{"formula": "amorphous Si52N56H16 (a model of Si-rich SiN:H at 13 at.% H concentration)", "case": "reaction Si-H + H2O → Si-OH + H2 of one molecule with one Si-H bond, at one 1.48 Å bond picked as typical, with the attacked Si bonded to 1 H, 2 N and 1 Si, and the leaving H to 1 Si", "xc": "rev-vdW-DF2 on r2SCAN+rVV10 geometries", "remark": "the same calculation in r2SCAN+rVV10 missed its lab check on reaction energies; the glass is a bond-switching model", "reaction energy ΔE (from the isolated molecule and bare glass, byproduct released as gas, negative if favorable) [eV]": -0.89}
{"formula": "chlorine transfer from adsorbed Al(CH3CH(CH2)CH3)Cl to the Al/Ni-terminated NiAl(110) surface leaving adsorbed Al(CH3CH(CH2)CH3)", "xc": "r2SCAN+rVV10//rev-vdW-DF2", "remark": "this method puts whole depositions too far uphill", "ΔEr (each adsorbed species calculated separately) [eV]": 0.33}
{"formula": "pristine Ru(0001)", "case": "reaction Hf(MeCp)2Me(OMe) → C14H19HfO* + H* (by C-H scission; Hf(MeCp)2Me(OMe) = methoxo(methyl)bis(methylcyclopentadienyl)hafnium) at a full inhibitor layer of trimethoxy(propyl)silane (bound by Si(nPr)(OMe)3 → SiC6H15O3* + ½ H2; 1.9 per nm²), less one molecule per cell,, lateral cell area: 1.57 nm²", "xc": "rev-vdW-DF2//r2SCAN+rVV10", "remark": "not checked against measurements; other bonds change too", "ΔE_rxn (separated reactants → adsorbed products) [eV]": -1.48}
{"formula": "the reaction CH2CHCHCH2* → CH2CHCHCH* + H* on Rh(111)", "xc": "RPBE//rev-vdW-DF2", "remark": "not checked against measurements", "ΔEr (each adsorbed species calculated separately) [eV]": 0.05}
{"formula": "the reaction CH3CH2CH2CH2* → CH3CH2CH2CH* + H* on Ru/Si-terminated CsCl-type RuSi(110)", "xc": "rev-vdW-DF2", "remark": "not checked against measurements", "ΔEr (each adsorbed species calculated separately) [eV]": 0.47}
{"formula": "amorphous Al2O3 with 7.2 OH/nm²", "case": "reaction O-[C4H12NSi]* + Mo(NMe2)4 → O-Mo(NMe2)3* + [C4H12NSi]NMe2 (Mo(NMe2)4 = tetrakis(dimethylamido)molybdenum) at a full inhibitor layer of bis(dimethylamino)dimethylsilane (bound by SiMe2(NMe2)2 + H* → SiC4H12N* + C2H7N; 1.8 per nm²), lateral cell area: 1.11 nm²", "xc": "r2SCAN+rVV10", "remark": "not checked against measurements; its electronic state is in doubt; one patch of a glass that a learned potential made; the slab has a lower form", "ΔE_rxn (separated reactants → adsorbed products) [eV]": 1.33}
{"formula": "Si(100)-(2×1), with one F on each dimer atom", "case": "etch step (*Si)SiF3 + F2(g) → *SiF + SiF4(g) (F2 breaking the last Si-Si back bond; once the site has reacted with 2 F2; Ge in place of one of the site's Si neighbours), 1.18 nm² cell", "xc": "ωB97M-V//r2SCAN+rVV10", "remark": "not checked against measurements", "ΔEr from isolated reactants to desorbed products [eV]": -7.60}
{"formula": "reaction Ir(EtCp)* + O* → Ir* + cyclo[C(CH2CH3)(O)CHCHCHCH]* on Ir(211)", "xc": "r2SCAN+rVV10//rev-vdW-DF2", "remark": "this method puts whole depositions too far uphill", "ΔEr (each adsorbed species calculated separately) [eV]": 1.06}
{"formula": "model native oxide of W: a-WO3, 4.1 OH nm⁻²", "case": "reaction SiMe2(NMe2)2 → SiMe2(NMe2)* + NMe2* (SiMe2(NMe2)2 = bis(dimethylamino)dimethylsilane), lateral cell area: 1.46 nm²", "xc": "rev-vdW-DF2//r2SCAN+rVV10", "remark": "not checked against measurements; one patch of a glass that a learned potential made", "ΔE_rxn (separated reactants → adsorbed products) [eV]": -1.38}
{"formula": "the reaction MoBr4* → MoBr3* + Br* on Mo(110) precovered with 5.3 I per nm²", "case": "1.12 nm² cell", "xc": "optB88-vdW//rev-vdW-DF2", "remark": "this method puts whole depositions too far uphill; the layer rearranges into a higher form than its reference, and a lower one may exist", "ΔEr (each adsorbed species calculated separately) [eV]": -0.74}
{"formula": "AlH(CH3)2Cl* → AlH(CH3)Cl* + CH3* reaction on aluminum-terminated γ-TiAl(110)", "xc": "RPBE//rev-vdW-DF2", "remark": "this method puts whole depositions too far uphill; a bond is so stretched that an adsorbate may be little more than its pieces", "ΔEr (each adsorbed species calculated separately) [eV]": -0.27}
{"formula": "reaction Ti(N(CH3)2)2(NH3)* → Ti(N(CH3)2)2* + NH3* on N/Ti-terminated TiN(100)", "xc": "optB88-vdW//rev-vdW-DF2", "remark": "this method puts whole depositions too far uphill", "ΔEr (each adsorbed species calculated separately) [eV]": 0.02}
{"formula": "amorphous Si3N4 with 4.3×10¹⁴ cm⁻² NH2 and 4.3×10¹⁴ cm⁻² NH", "case": "reaction N-[C3H7Cl2Si]* + MoCl5 → N-MoCl4* + [C3H7Cl2Si]Cl at a full inhibitor layer of trichloro(propyl)silane (bound by Si(nPr)Cl3 + H* → SiC3H7Cl2* + HCl; 2.6 per nm²), less one molecule per cell,, lateral cell area: 1.16 nm²", "xc": "optB88-vdW//r2SCAN+rVV10", "remark": "not checked against measurements; its edge-sharing tetrahedra may be unusually reactive; one patch of a glass that a learned potential made; the separated products may be too high; the slab has a lower form", "overall energy change of reaction from isolated reactants to isolated products [eV]": -1.43}
{"formula": "pristine W(110)", "case": "reaction AlEt3 → C6H14Al* + H* (by C-H scission; AlEt3 = triethylaluminium) at a full inhibitor layer of (dimethylamino)trimethylsilane (bound by SiMe3(NMe2) → SiC5H14N* + ½ H2; 2.0 per nm²), lateral cell area: 1.48 nm²", "xc": "r2SCAN+rVV10", "remark": "not checked against measurements", "ΔE_rxn (separated reactants → adsorbed products) [eV]": -1.12}
{"formula": "dissociation of adsorbed CH3N(CH3)CHCN(CH3)CH3 into adsorbed CH3N(CH2)CHCN(CH3)CH3 and H on Co(0001)", "xc": "RPBE//rev-vdW-DF2", "remark": "not checked against measurements", "ΔEr (each adsorbed species calculated separately) [eV]": 0.13}
{"formula": "amorphous SiO2 with 4.1 OH/nm²", "case": "reaction O-H* + GaMe3 → O-GaMe2* + CH4 (GaMe3 = trimethylgallium), lateral cell area: 1.45 nm²", "xc": "HSE06-D3(BJ)//r2SCAN+rVV10", "remark": "not checked against measurements; one patch of a glass that a learned potential made; the slab has a lower form", "ΔE_rxn (separated reactants → adsorbed products) [eV]": -1.73, "overall energy change of reaction from isolated reactants to isolated products [eV]": -1.64, "byproduct desorption energy, E_des [eV]": 0.09}